First-principles data

orthorhombic Ga₃AlAs₂Sb₂ (#25)
functional: optPBE-vdW
lowest optical phonon frequency at Γ (imaginary shown as negative): 47.70 cm⁻¹

trigonal Ni₂CuGa₃ (#164)
functional: PET-OMat-S (machine-learned potential)
lowest optical phonon frequency at Γ (imaginary shown as negative): 78.34 cm⁻¹

tetragonal Zr₂InAl (#123)
functional: r2SCAN
lowest optical phonon frequency at Γ (imaginary shown as negative): 102.2 cm⁻¹

NbIrCo (P63/mmc), at 4 GPa
functional: PBEsol
lowest optical phonon frequency at Γ (imaginary shown as negative): 112.8 cm⁻¹

In4P3Sb (Pmm2)
functional: LDA
lowest optical phonon frequency at Γ (imaginary shown as negative): 43.31 cm⁻¹

trigonal Ga₃NAs₂ (#156)
functional: PET-OMat-S (machine-learned potential)
lowest optical phonon frequency at Γ (imaginary shown as negative): 38.92 cm⁻¹

NbWSiC3 (P3m1), +1.6% biaxial strain in the (10-10) plane, other dimensions held
functional: r2SCAN
lowest optical phonon frequency at Γ (imaginary shown as negative): 91.75 cm⁻¹

tetragonal Sn₃Ge₂C (#119), under uniaxial strain of -1% in the [001] direction
functional: HSE06
lowest optical phonon frequency at Γ (imaginary shown as negative): 52.02 cm⁻¹